Simulation summary

vapor-phase ligand metathesis of WHF5 with BH3 giving WH2F4 and BH2F by transition-state theory with Eckart tunneling on ωB97M-V//ωB97X-D3(BJ) (ωB97X-V for some structures) (remark: not checked against measurements; overstated, as the saddle lies below the reactants) -> log10 of the reaction probability per collision (100 °C, high-pressure limit) 0.0, log10 of the reaction probability per collision (200 °C, high-pressure limit) -0.1, log10 of the reaction probability per collision (300 °C, high-pressure limit) -0.4, log10 of the reaction probability per collision (400 °C, high-pressure limit) -0.9
bare CoSi2(111), ending in a Si-Co-Si trilayer, ordered monolayer of the amine C4H11N (R-NH2 → RNH2*, R = butyl) by optB88-vdW on rev-vdW-DF2 geometries (remark: not checked against measurements; a small difference, which magnifies errors; at one density or more, not every molecule is bonded to the surface) -> reaction energy per added molecule (on going from 3.28 to 4.10 per nm², negative if favourable) -0.7 eV, reaction energy per added molecule (on going from 4.10 to 5.47 per nm², negative if favourable) -0.3 eV
clean Cu(100), surface Cu atom (bonded to H and 8 Cu; level with the adsorbate-free surface's top heavy atom; one of 4 alike) beside the adsorbed product of the step NH3 → NH2* + H* (NH3 dissociates at a bond to H), coverage 0.99 per nm² by r2SCAN on r2SCAN+rVV10 geometries (remark: the product may have lower forms) -> Bader charge of Cu (ground state) 0.05 e, Bader charge of Cu (with the core hole, counting its charge) 0.52 e
hydroxylated (-111) facet of m-HfO2 bearing 2.3 terminal and 2.3 bridging OH groups plus 2.3 adsorbed H2O per nm², Mo atom (bonded to 6 C) of intact adsorbed Mo(CO)6, coverage 0.76 per nm² by HSE06 ΔSCF on r2SCAN+rVV10 geometries (remark: its lab check passed, but had no case like this; its calibration, in a metal, may not carry over; less sure for a transition metal in a compound) -> core-level Mo 3d5/2 binding energy (from the vacuum level of the adsorbate-free surface, calibrated to one measured line) 234.42 eV
Al_In-F complex near the a-HfO2/a-In2O3 interface, 0.3 Å into the amorphous In2O3 from interface 1 by HISS (remark: one site in one model; the passivant doesn't stay bonded at the defect; not checked against measurements) -> binding energy (positive if bound) relative to a free F atom (Fermi level at mid-gap of amorphous In2O3) 1.92 eV, binding energy (positive if bound) relative to a free F atom (Fermi level at the CBM of amorphous In2O3) 3.40 eV
hexagonal La2O3 (space group P-3m1), Sn replacing La, net spin 0 μB at charge +1 and 1 μB at charge 0, in a metastable form at charge 0 by r2SCAN (remark: one charge is never the lowest (negative U); one vibration describes it poorly; from an extrapolated curve; such values missed their lab check) -> Huang Rhys factor (charge 0, from the geometry of charge +1) 76
cleavage of Ge–O in Ge(GeH3)2(OH)–OGeH3 by HCl (aq.), native Ge oxide cluster model, 3 further explicit waters, etchant at 1 mol/L, its parts already together, associative path by B3LYP-D4/C-PCM (remark: this method missed its lab check) -> Gibbs energy rise at 25 °C (between the two points that set ωB97M-V's barrier) 11.3 kJ/mol
HfZrO4 (space group Pc), Cr on Hf's site, polar orthorhombic phase, Hf and Zr in alternate (001) planes, charge -2, spin 2, about C1 symmetry, nucleus: Hf with 7 O at 2.04 to 2.29 Å, 3.69 Å from the atom with the most spin by DD-PBE0 on HSE06 geometries (remark: hardly checked against measurements for such a metal; the isotropic part lacks core polarization) -> isotropic ¹⁷⁷Hf hyperfine coupling a 0.89 MHz, axial ¹⁷⁷Hf hyperfine coupling b (A∥ = a + 2b) 0.08 MHz
reaction MoO2(acac)2* → MoO2(CH3C(O)CHC(CH2)O)(acac)* + H* on Mo(111), acac: acetylacetonate by RPBE//rev-vdW-DF2 -> activation barrier from the adsorbed reactant 0.34 eV, energy of the transition state relative to the gas-phase reactant -3.11 eV
cubic BN (F-43m) doped with O on 3.12% of the N sites (2.7×10²¹ cm⁻³), periodic array of neutral dopants, at the undoped r2SCAN lattice, no spin-orbit coupling by LAK on r2SCAN geometries (remark: not checked against measurements) -> dopant scattering potential for electrons (rms matrix element times cell volume, between states 1.74 Å⁻¹ apart and 0.00 eV from the band edge) 96 eV Å³
Zr (space group P63/mmc), in shear on (0001) along [2-1-10], other stresses relaxed by PBEsol (remark: the same calculation in r2SCAN missed its lab check) -> ideal shear strength (first peak of the true stress) 2.37 GPa
surface reaction Al(CH3)2Cl* → Al(CH3)Cl* + CH3* over Al-terminated θ-CuAl2(001) pre-covered by 2.2 adsorbed dmap per square nanometre, 1.83 nm² cell, dmap: 1-dimethylamino-2-propoxide by optB88-vdW//rev-vdW-DF2 (remark: the same calculation in rev-vdW-DF2 missed its lab check on clean surfaces' barriers; the surface itself rearranges; the layer rearranges into a higher form than its reference, and a lower one may exist; getting through the layer probably has a higher barrier; it binds differently on the clean surface; the clean surface's cell may differ in width) -> energy of the transition state less that on the clean surface, both relative to the gas 0.20 eV
amorphous In-Ga oxide (In:Ga = 1:2), O atom (bonded to 1 In and 2 Ga; 3.85 Å from the defect) at an O vacancy (charge +2; the missing O was bonded to 2 In and 1 Ga; nearest metals In at 2.1 Å, Ga at 2.2 Å, In at 2.5 Å, In at 2.9 Å and In at 3.1 Å) by r2SCAN (remark: not checked against measurements; a learned potential made the glass; includes a lasting rearrangement of the glass; without the cell's charged background, about 0.2 eV higher per unit of positive charge; with the core hole its sign may differ) -> initial-state O 1s binding-energy shift (relative to its element's mean in the defect-free film) -0.23 eV, initial-state O 1s binding-energy shift (relative to the same atom without the defect) -0.18 eV
amorphous GaZnO_x (Ga/Zn = 5/1), Ga atom (bonded to 4 O; 2.82 Å from the defect) at an O vacancy with one H 2.9 Å away (charge -1; as H on metal; the missing O was bonded to 3 Ga; the metals nearest to the vacant site are Ga at 1.5 Å, Ga at 1.6 Å, Ga at 2.1 Å, Ga at 3.1 Å and Ga at 3.5 Å) by LAK on r2SCAN geometries (remark: such values missed their lab check; a learned potential made the glass; metals trap two of the electrons) -> quadrupole coupling C_Q of ⁷¹Ga 25.0 MHz
Ir (space group Fm-3m), (111) cleavage through a layer of substitutional Au on Ir sites, 3.91 Au per nm² or 1 per 4 primitive cells of the plane, neutral cell, cut between atomic planes 2.22 Å apart by PBEsol on rescaled r2SCAN geometries (remark: not checked against measurements) -> change in the rigid work of separation per Au atom (from the pure crystal's) -1.13 eV, peak traction (in rigid separation, estimated at r2SCAN's peak opening) 38.4 GPa, relative change in the peak traction (from the pure crystal's, estimated at r2SCAN's peak opening) -14.1 %
a-InGaZnO (In:Ga:Zn = 3:1:2), Zn atom (bonded to 3 O; 3.61 Å from the defect) at an O vacancy with one H 3.6 Å away (charge -1; as H on metal; the missing O was bonded to 3 In and 1 Ga; the metals nearest to the vacant site are Zn at 1.5 Å, Ga at 1.6 Å, In at 2.5 Å, Zn at 2.8 Å and Zn at 3.5 Å) by r2SCAN (remark: not checked against measurements; a learned potential made the glass; it may ionize in a larger cell; metals trap two of the electrons, and in HSE06 such forms are almost never as stable as charge +1; without the cell's charged background, about 0.2 eV higher per unit of positive charge; with the core hole its sign may differ) -> initial-state Zn 1s binding-energy shift (relative to its element's mean in the defect-free film) 0.54 eV, initial-state Zn 1s binding-energy shift (relative to the same atom without the defect) 0.11 eV
4H-SiC (space group P63mc), B on C's site next to a vacancy of Si, on the hexagonal site of Si and the quasi-cubic site of C, net spin 1 μB at charge +2 and 0 μB at charge +1, in a metastable form at charge +1 by DD-r2SCAN (remark: it has rearranged away from the named sites; a lower state was found; one charge is never the lowest (negative U); the same atoms are lower as another defect; such barriers missed their lab check, and real ones can be far lower) -> Marcus capture barrier (electron capture at charge +2) 1.85 eV
gas-phase TS connecting MoOF4 + (CH3)3CNH2 with MoO((CH3)3CNH)F3 + HF by protolysis, singlet path by ωB97X-D3(BJ) -> magnitude of the imaginary frequency 232 cm-1, total Hirshfeld charge on the first reactant's atoms -0.10 e
cubic diamond (C), pair made of a C self-interstitial and substitutional Si, in its lowest form at each charge by HSE06 -> lowest principal value of the elastic dipole (positive if it expands the crystal) (charge +1, Fermi level at the valence band top) 37.1 eV, middle principal value of the elastic dipole (positive if it expands the crystal) (charge +1, Fermi level at the valence band top) 47.2 eV, highest principal value of the elastic dipole (positive if it expands the crystal) (charge +1, Fermi level at the valence band top) 82.4 eV
I loss from adsorbed ScI3 to give ScI2* and I* on the Al/Sc termination of Al3Sc(111) in the presence of preadsorbed Sc (10.3 atoms nm⁻²), 1.16 nm² cell by optB88-vdW//rev-vdW-DF2 (remark: the same calculation in rev-vdW-DF2 missed its lab check on clean surfaces' barriers; an adsorbed state may be short-lived; it may split as it lands; the saddle has no imaginary mode on a rigid slab) -> activation barrier from the adsorbed reactant 0.15 eV
Zn on Hf's site near the interface of amorphous HfO2 on amorphous InGa3Zn2O8, 0.9 Å into the amorphous HfO2 from interface 2, at a site bonded to 6 O by TASK (remark: one site in one model; involves a charge at which the stack's own anions bond to each other; the same calculation in HSE06 missed its lab check) -> effective correlation energy U (charge -1) -0.18 eV
amorphous In-Ga-Zn oxide (In:Ga:Zn = 3:2:1), Ga atom (bonded to 4 O; to 5 O without the defect; 3.90 Å from the defect) at an O vacancy holding one H (charge -1; as H on metal; the missing O was bonded to 2 In and 2 Ga; nearest metals Ga at 1.7 Å, Ga at 1.9 Å, In at 2.9 Å, In at 3.4 Å and In at 3.4 Å) by r2SCAN (remark: such values missed their lab check; a learned potential made the glass; it may ionize in a larger cell; metals trap two of the electrons, and in HSE06 such forms are almost never as stable as charge +1; includes a lasting rearrangement of the glass) -> quadrupole coupling C_Q of ⁷¹Ga 22.4 MHz, field-gradient asymmetry η 0.30
dissociation of CH3I* into CH3* and I* on the Si-terminated HfSi(210) surface (lattice parameters b < c < a) by r2SCAN+rVV10//rev-vdW-DF2 (remark: not checked against measurements) -> reaction energy (each species adsorbed separately) -1.08 eV
wurtzite-type Zn0.67Mg0.33O substituted with lithium on 8.33% of the cation sites and compensating oxygen vacancies on 4.17% of the oxygen sites, stress-free, one quasi-random Zn28Mg16Li4O46 cell, uniform polarization reversal through the layered hexagonal structure by PBEsol (remark: not checked against measurements) -> switching barrier 44.8 meV per formula unit, energy of the reversed state relative to the start, with the dopants left in place 11.0 meV per formula unit, spontaneous polarization (half the charge switched along c) 74.1 μC/cm²